- RhSbSe (100) surface [P213]: r²SCAN+rVV10 E_vac − E_VBM 5.06 eV